Relaxed structures from a DFT study of interstitial Cl at the 90° Shockley partial in Si (Fd-3m)

They can include metastable forms and reference structures, such as a clean host or a free molecule. Learned potentials proposed many of the starting structures, and made any amorphous part.

The defect in the dipole's cell (ClSi576, charge -3, net moment 1.5 μB), relaxed in r2SCAN:
577
Lattice="18.8433 -18.9121 -0.0004 21.0148 18.9121 -0.0003 0 0 15.3992" pbc="T T T"
Si 16.595 -15.342 0.031
Si 16.479 -12.984 0.014
Si 23.095 -12.989 0.039
Si 18.689 -12.197 0.02
Si 25.265 -12.15 0.042
Si 11.929 -9.855 0.012
Si 25.227 -9.816 0.003
Si 7.477 -6.665 0.036
Si 9.702 -5.792 0.034
Si 31.804 -2.91 0.038
Si 38.033 -0.391 0.049
Si 35.811 0.417 0.015
Si 35.408 2.766 0.016
Si 30.755 3.384 0.012
Si 30.733 5.794 0.016
Si 26.251 6.636 0.015
Si 32.962 6.662 0.016
Si 26.271 9.025 0.02
Si 28.5 9.849 0.02
Si 21.762 12.206 0.013
Si 17.352 12.999 0
Si 23.978 12.991 0.03
Si 17.26 15.348 0.016
Si 19.44 16.155 0.033
Si 21.025 -16.153 0.066
Si 9.692 -3.376 0.057
Si 5.077 -2.751 0.08
Si 2.501 0.4 0.121
Si 8.657 2.901 0.125
Si 4.355 3.569 0.082
Si 23.883 15.352 0.054
Si 4.751 -0.394 0.215
Si 31.412 -0.621 0.299
Si 9.099 0.619 0.513
Si 11.354 0.623 1.454
Si 29.329 -0.567 1.557
Si 15.711 -0.401 1.722
Si 13.129 -3.479 1.831
Si 15.418 -2.746 1.838
Si 22.247 -0.397 1.787
Si 17.953 0.398 1.797
Si 24.471 0.389 1.756
Si 18.283 2.743 1.841
Si 11.783 2.907 1.796
Si 13.996 3.598 1.821
Si 13.135 -12.988 1.939
Si 15.352 -12.194 1.936
Si 15.301 -9.829 1.915
Si 21.951 -9.835 1.925
Si 28.525 -9.776 1.89
Si 17.526 -9.053 1.913
Si 10.817 -9.028 1.941
Si 24.149 -9.019 1.923
Si 17.536 -6.694 1.882
Si 24.161 -6.672 1.899
Si 30.731 -6.738 1.899
Si 10.82 -6.627 1.947
Si 32.928 -5.964 1.932
Si 13.072 -5.858 1.877
Si 19.761 -5.908 1.885
Si 26.371 -5.875 1.89
Si 19.841 -3.552 1.854
Si 26.429 -3.524 1.871
Si 22.065 -2.753 1.859
Si 28.664 -2.813 1.861
Si 35.026 -2.764 1.948
Si 25.002 2.704 1.908
Si 32.062 2.711 1.92
Si 27.37 3.364 1.946
Si 20.518 3.551 1.864
Si 34.261 3.56 1.939
Si 27.379 5.78 1.939
Si 14.061 5.939 1.86
Si 20.641 5.908 1.885
Si 29.621 6.622 1.943
Si 16.268 6.707 1.872
Si 22.876 6.694 1.902
Si 9.696 6.815 1.877
Si 29.615 9.025 1.942
Si 16.286 9.052 1.895
Si 22.909 9.057 1.92
Si 11.904 9.848 1.891
Si 25.142 9.835 1.935
Si 18.486 9.853 1.907
Si 18.449 12.207 1.927
Si 20.649 13 1.94
Si 17.723 -16.139 1.969
Si 19.916 -15.345 1.984
Si 19.803 -12.989 1.953
Si 21.999 -12.19 1.958
Si 6.323 -5.89 1.965
Si 32.879 -3.633 1.966
Si 6.251 -3.516 1.996
Si 8.467 -2.649 2.015
Si 1.449 -0.399 2.041
Si 34.863 -0.394 1.964
Si 32.682 0.4 1.952
Si 39.072 0.414 1.995
Si 5.452 2.77 2.019
Si 7.579 3.669 2.036
Si 7.519 6.003 1.974
Si 25.116 12.208 1.953
Si 20.551 15.356 1.961
Si 22.748 16.148 1.983
Si 5.814 0.419 2.168
Si 8.089 -0.309 2.369
Si 12.365 -0.306 3.447
Cl 27.062 -0.009 3.636
Si 14.647 0.403 3.623
Si 12.014 -2.65 3.748
Si 19.023 -0.403 3.729
Si 15.001 2.746 3.739
Si 10.782 3.761 3.745
Si 18.626 -9.853 3.846
Si 20.835 -9.071 3.847
Si 14.186 -9.028 3.839
Si 27.432 -9.007 3.816
Si 14.193 -6.657 3.808
Si 20.828 -6.725 3.819
Si 27.436 -6.675 3.815
Si 23.032 -5.95 3.821
Si 16.437 -5.898 3.805
Si 29.649 -5.949 3.819
Si 23.061 -3.622 3.8
Si 29.649 -3.62 3.822
Si 16.521 -3.541 3.77
Si 25.261 -2.893 3.804
Si 18.771 -2.753 3.782
Si 25.06 -0.59 3.774
Si 21.257 0.411 3.755
Si 29.626 0.384 3.833
Si 28.732 2.649 3.836
Si 21.604 2.753 3.785
Si 17.222 3.541 3.767
Si 23.871 3.532 3.8
Si 17.332 5.899 3.796
Si 23.987 5.894 3.821
Si 10.788 6.068 3.788
Si 26.248 6.641 3.834
Si 19.548 6.7 3.81
Si 13.006 6.753 3.788
Si 13.003 9.077 3.809
Si 19.579 9.057 3.832
Si 15.206 9.839 3.825
Si 21.796 9.847 3.844
Si 15.176 12.171 3.848
Si 21.027 -16.148 3.92
Si 16.59 -15.344 3.894
Si 16.474 -12.987 3.871
Si 23.099 -12.981 3.89
Si 18.684 -12.207 3.875
Si 25.27 -12.138 3.892
Si 11.958 -9.814 3.864
Si 25.236 -9.799 3.854
Si 7.477 -6.664 3.885
Si 9.702 -5.793 3.885
Si 9.692 -3.376 3.908
Si 5.076 -2.751 3.932
Si 31.804 -2.775 3.862
Si 31.801 -0.391 3.916
Si 38.039 -0.385 3.933
Si 35.819 0.425 3.927
Si 35.4 2.771 3.889
Si 30.928 3.511 3.869
Si 4.358 3.575 3.934
Si 30.815 5.881 3.863
Si 33.022 6.721 3.87
Si 26.27 9.03 3.853
Si 28.5 9.849 3.868
Si 21.762 12.207 3.865
Si 17.354 13.001 3.856
Si 23.979 12.992 3.879
Si 17.268 15.354 3.879
Si 23.882 15.354 3.907
Si 19.446 16.16 3.892
Si 2.505 0.404 3.985
Si 8.654 2.9 3.974
Si 4.753 -0.392 4.07
Si 9.097 0.619 4.361
Si 11.353 0.623 5.305
Si 15.717 -0.401 5.572
Si 17.96 0.395 5.647
Si 11.783 2.907 5.645
Si 28.524 -9.778 5.734
Si 17.534 -6.696 5.739
Si 30.729 -6.744 5.739
Si 13.072 -5.858 5.73
Si 19.758 -5.909 5.743
Si 26.363 -5.882 5.739
Si 19.838 -3.553 5.72
Si 13.131 -3.48 5.683
Si 26.414 -3.533 5.744
Si 22.061 -2.755 5.732
Si 15.421 -2.745 5.69
Si 22.236 -0.397 5.727
Si 18.286 2.74 5.69
Si 24.996 2.715 5.698
Si 27.356 3.386 5.698
Si 20.52 3.549 5.71
Si 13.997 3.597 5.67
Si 27.373 5.794 5.733
Si 14.061 5.938 5.707
Si 20.643 5.906 5.732
Si 16.268 6.708 5.725
Si 22.877 6.693 5.743
Si 9.696 6.814 5.723
Si 11.904 9.844 5.73
Si 17.719 -16.141 5.83
Si 19.913 -15.348 5.84
Si 13.13 -12.995 5.804
Si 19.801 -12.992 5.808
Si 15.347 -12.198 5.797
Si 21.997 -12.193 5.811
Si 15.298 -9.833 5.771
Si 21.948 -9.838 5.777
Si 17.523 -9.055 5.769
Si 10.817 -9.029 5.793
Si 24.145 -9.023 5.777
Si 24.154 -6.677 5.752
Si 10.821 -6.627 5.801
Si 32.919 -5.951 5.759
Si 6.324 -5.891 5.815
Si 32.862 -3.617 5.772
Si 6.252 -3.517 5.847
Si 28.646 -2.825 5.774
Si 35.014 -2.759 5.806
Si 24.451 0.402 5.771
Si 32.049 2.702 5.83
Si 34.251 3.552 5.827
Si 7.518 6.002 5.822
Si 29.618 6.622 5.779
Si 29.615 9.024 5.791
Si 16.286 9.054 5.751
Si 22.91 9.055 5.765
Si 25.143 9.834 5.775
Si 18.485 9.855 5.759
Si 18.447 12.209 5.782
Si 25.116 12.207 5.8
Si 20.648 13 5.793
Si 20.549 15.356 5.82
Si 22.746 16.148 5.838
Si 8.469 -2.648 5.867
Si 1.445 -0.4 5.905
Si 34.81 -0.393 5.869
Si 32.606 0.379 5.931
Si 39.066 0.412 5.879
Si 5.452 2.77 5.87
Si 7.578 3.669 5.886
Si 5.815 0.419 6.023
Si 29.249 -0.565 6.064
Si 8.091 -0.308 6.22
Si 12.371 -0.305 7.296
Si 14.655 0.403 7.475
Si 16.511 -3.551 7.626
Si 18.757 -2.759 7.641
Si 12.015 -2.649 7.599
Si 31.246 -0.607 7.581
Si 18.991 -0.406 7.597
Si 25.623 -0.399 7.632
Si 21.208 0.418 7.641
Si 15.004 2.746 7.588
Si 21.61 2.755 7.63
Si 17.225 3.538 7.617
Si 23.886 3.534 7.631
Si 10.784 3.763 7.593
Si 17.335 5.895 7.645
Si 10.789 6.07 7.635
Si 13.008 6.753 7.634
Si 16.473 -12.99 7.727
Si 23.092 -12.993 7.741
Si 18.684 -12.202 7.729
Si 25.263 -12.154 7.742
Si 11.926 -9.862 7.717
Si 18.635 -9.844 7.698
Si 25.222 -9.821 7.705
Si 14.16 -9.058 7.691
Si 20.847 -9.049 7.698
Si 27.416 -9.039 7.664
Si 7.478 -6.665 7.735
Si 14.178 -6.679 7.661
Si 20.859 -6.693 7.671
Si 27.404 -6.719 7.664
Si 29.624 -6.045 7.676
Si 16.424 -5.911 7.66
Si 23.07 -5.888 7.674
Si 9.703 -5.791 7.736
Si 29.615 -3.745 7.687
Si 23.148 -3.534 7.656
Si 31.76 -2.887 7.692
Si 25.365 -2.745 7.668
Si 27.877 0.329 7.704
Si 28.374 2.652 7.698
Si 30.726 3.368 7.716
Si 30.721 5.782 7.711
Si 23.988 5.896 7.662
Si 26.249 6.642 7.662
Si 19.551 6.698 7.659
Si 32.952 6.652 7.721
Si 26.27 9.03 7.691
Si 13.003 9.076 7.651
Si 19.58 9.056 7.681
Si 21.798 9.845 7.692
Si 28.5 9.848 7.717
Si 15.199 9.859 7.673
Si 15.16 12.2 7.696
Si 21.763 12.205 7.715
Si 17.345 13.006 7.708
Si 23.979 12.99 7.728
Si 17.249 15.357 7.737
Si 19.431 16.158 7.747
Si 21.023 -16.155 7.774
Si 16.584 -15.348 7.754
Si 9.694 -3.375 7.758
Si 5.077 -2.752 7.783
Si 38 -0.392 7.805
Si 2.499 0.398 7.846
Si 35.763 0.404 7.828
Si 35.397 2.756 7.757
Si 8.657 2.901 7.822
Si 4.354 3.567 7.785
Si 23.883 15.352 7.758
Si 4.752 -0.394 7.925
Si 9.102 0.62 8.208
Si 11.355 0.626 9.149
Si 15.711 -0.401 9.431
Si 13.129 -3.483 9.534
Si 15.416 -2.747 9.544
Si 22.314 -0.384 9.54
Si 17.952 0.398 9.515
Si 24.548 0.414 9.543
Si 18.291 2.742 9.541
Si 11.784 2.91 9.494
Si 13.999 3.6 9.519
Si 13.084 -13.049 9.647
Si 15.311 -12.228 9.642
Si 15.283 -9.856 9.619
Si 21.941 -9.847 9.627
Si 28.52 -9.789 9.584
Si 17.512 -9.065 9.617
Si 10.809 -9.035 9.643
Si 24.134 -9.037 9.626
Si 30.73 -6.786 9.591
Si 17.534 -6.703 9.587
Si 24.139 -6.695 9.602
Si 10.819 -6.632 9.65
Si 13.068 -5.862 9.581
Si 19.762 -5.906 9.591
Si 26.341 -5.921 9.59
Si 32.898 -5.941 9.621
Si 26.402 -3.586 9.584
Si 32.831 -3.599 9.644
Si 19.853 -3.548 9.566
Si 28.599 -2.847 9.587
Si 22.081 -2.736 9.576
Si 34.976 -2.736 9.649
Si 28.956 -0.537 9.588
Si 31.917 2.626 9.645
Si 24.951 2.749 9.579
Si 27.249 3.498 9.601
Si 20.528 3.552 9.559
Si 14.062 5.94 9.555
Si 20.645 5.907 9.582
Si 27.334 5.865 9.614
Si 29.597 6.613 9.637
Si 16.269 6.71 9.57
Si 22.88 6.691 9.592
Si 9.695 6.806 9.573
Si 29.611 9.018 9.643
Si 16.284 9.057 9.592
Si 22.912 9.053 9.614
Si 11.908 9.813 9.584
Si 25.144 9.831 9.621
Si 18.485 9.854 9.607
Si 18.444 12.208 9.63
Si 25.118 12.204 9.646
Si 20.647 12.996 9.643
Si 17.717 -16.149 9.683
Si 19.91 -15.353 9.692
Si 19.797 -12.998 9.658
Si 21.991 -12.2 9.661
Si 6.325 -5.892 9.664
Si 6.254 -3.518 9.696
Si 8.469 -2.649 9.715
Si 34.531 -0.395 9.67
Si 32.122 0.238 9.676
Si 39.043 0.402 9.736
Si 5.455 2.766 9.719
Si 34.158 3.484 9.658
Si 7.58 3.665 9.735
Si 7.517 5.996 9.672
Si 20.545 15.353 9.668
Si 22.744 16.142 9.688
Si 1.432 -0.407 9.763
Si 5.825 0.418 9.87
Si 8.099 -0.308 10.067
Si 12.359 -0.304 11.144
Si 14.637 0.409 11.321
Si 12.01 -2.648 11.447
Si 19.038 -0.404 11.44
Si 27.797 0.323 11.397
Si 15.005 2.751 11.438
Si 10.783 3.761 11.444
Si 18.629 -9.85 11.545
Si 14.156 -9.062 11.538
Si 20.842 -9.053 11.546
Si 27.417 -9.047 11.515
Si 14.18 -6.682 11.508
Si 20.857 -6.695 11.52
Si 27.404 -6.73 11.511
Si 29.624 -6.059 11.507
Si 16.427 -5.911 11.506
Si 23.067 -5.889 11.522
Si 29.609 -3.761 11.488
Si 16.519 -3.55 11.472
Si 23.153 -3.535 11.503
Si 18.77 -2.754 11.486
Si 25.369 -2.746 11.499
Si 25.569 -0.392 11.476
Si 21.278 0.413 11.474
Si 28.341 2.642 11.519
Si 21.602 2.758 11.491
Si 17.228 3.545 11.466
Si 23.859 3.55 11.508
Si 17.335 5.902 11.494
Si 23.977 5.909 11.525
Si 10.788 6.068 11.488
Si 13.008 6.744 11.489
Si 19.554 6.698 11.509
Si 26.227 6.681 11.54
Si 13.005 9.064 11.509
Si 19.582 9.055 11.53
Si 15.2 9.848 11.519
Si 21.801 9.84 11.544
Si 15.159 12.185 11.536
Si 21.032 -16.156 11.619
Si 16.557 -15.361 11.591
Si 16.458 -13.001 11.569
Si 23.095 -12.993 11.589
Si 18.672 -12.209 11.574
Si 25.264 -12.155 11.592
Si 11.922 -9.87 11.563
Si 25.222 -9.823 11.553
Si 7.478 -6.665 11.584
Si 9.7 -5.793 11.584
Si 9.691 -3.377 11.607
Si 31.728 -2.859 11.581
Si 5.078 -2.755 11.63
Si 37.914 -0.4 11.628
Si 35.627 0.378 11.61
Si 35.357 2.741 11.582
Si 30.701 3.342 11.566
Si 4.36 3.568 11.633
Si 30.71 5.765 11.566
Si 32.941 6.641 11.567
Si 26.26 9.054 11.556
Si 28.498 9.849 11.568
Si 21.765 12.2 11.563
Si 17.338 13.009 11.551
Si 23.983 12.981 11.579
Si 23.887 15.344 11.605
Si 17.237 15.364 11.568
Si 19.42 16.157 11.588
Si 2.521 0.4 11.679
Si 8.656 2.9 11.674
Si 31.164 -0.583 11.752
Si 4.764 -0.396 11.768
Si 9.099 0.62 12.062
Si 11.352 0.626 13.003
Si 28.993 -0.586 13.139
Si 15.705 -0.401 13.265
Si 17.944 0.399 13.334
Si 11.784 2.909 13.345
Si 28.521 -9.787 13.438
Si 30.728 -6.775 13.438
Si 17.537 -6.699 13.435
Si 24.148 -6.687 13.448
Si 13.068 -5.862 13.426
Si 19.765 -5.903 13.44
Si 26.353 -5.915 13.435
Si 26.41 -3.576 13.421
Si 13.127 -3.482 13.379
Si 19.858 -3.546 13.414
Si 28.629 -2.886 13.401
Si 15.415 -2.746 13.385
Si 22.086 -2.734 13.423
Si 22.335 -0.384 13.41
Si 24.583 0.411 13.428
Si 18.288 2.742 13.392
Si 24.958 2.748 13.437
Si 27.257 3.49 13.445
Si 13.998 3.599 13.371
Si 20.525 3.553 13.418
Si 14.061 5.94 13.411
Si 20.644 5.909 13.437
Si 16.268 6.711 13.421
Si 9.695 6.807 13.426
Si 16.284 9.058 13.444
Si 11.905 9.821 13.435
Si 17.72 -16.146 13.511
Si 19.913 -15.35 13.53
Si 13.095 -13.031 13.492
Si 19.799 -12.995 13.501
Si 15.321 -12.218 13.489
Si 21.994 -12.196 13.506
Si 15.287 -9.849 13.466
Si 21.945 -9.843 13.474
Si 17.516 -9.061 13.465
Si 10.81 -9.035 13.489
Si 24.139 -9.031 13.474
Si 10.818 -6.631 13.497
Si 32.911 -5.967 13.466
Si 6.324 -5.892 13.514
Si 32.851 -3.635 13.482
Si 6.253 -3.519 13.546
Si 34.989 -2.758 13.503
Si 39.057 0.406 13.52
Si 31.957 2.643 13.501
Si 34.184 3.509 13.501
Si 27.337 5.86 13.463
Si 7.518 5.997 13.523
Si 29.599 6.617 13.487
Si 22.879 6.691 13.458
Si 29.611 9.02 13.492
Si 22.911 9.054 13.472
Si 25.145 9.83 13.492
Si 18.485 9.854 13.454
Si 18.445 12.208 13.47
Si 25.118 12.203 13.507
Si 20.647 12.996 13.486
Si 20.547 15.352 13.506
Si 22.745 16.143 13.528
Si 8.469 -2.649 13.565
Si 1.44 -0.406 13.576
Si 34.606 -0.41 13.582
Si 32.29 0.279 13.641
Si 5.455 2.767 13.569
Si 7.58 3.666 13.586
Si 5.822 0.418 13.721
Si 8.095 -0.309 13.92
Si 12.365 -0.305 14.995
Si 28.065 0.309 15.195
Si 14.649 0.403 15.17
Si 29.64 -3.716 15.348
Si 16.51 -3.55 15.317
Si 23.164 -3.526 15.346
Si 18.756 -2.757 15.325
Si 25.389 -2.735 15.338
Si 12.013 -2.649 15.296
Si 18.986 -0.405 15.268
Si 25.728 -0.398 15.308
Si 21.202 0.42 15.282
Si 15.001 2.746 15.288
Si 28.414 2.653 15.341
Si 21.61 2.755 15.347
Si 17.222 3.541 15.315
Si 10.784 3.762 15.296
Si 17.333 5.898 15.344
Si 10.789 6.07 15.34
Si 13.006 6.755 15.342
Si 18.64 -9.84 15.393
Si 14.163 -9.053 15.386
Si 20.852 -9.045 15.394
Si 27.422 -9.031 15.368
Si 14.179 -6.676 15.355
Si 20.867 -6.688 15.367
Si 27.415 -6.708 15.365
Si 29.635 -6.024 15.357
Si 16.425 -5.909 15.352
Si 23.08 -5.881 15.37
Si 23.887 3.532 15.38
Si 23.988 5.894 15.385
Si 19.549 6.699 15.36
Si 13.002 9.08 15.364
Si 19.579 9.057 15.38
Si 21.796 9.846 15.395
Si 15.202 9.85 15.373
Si 15.168 12.187 15.393
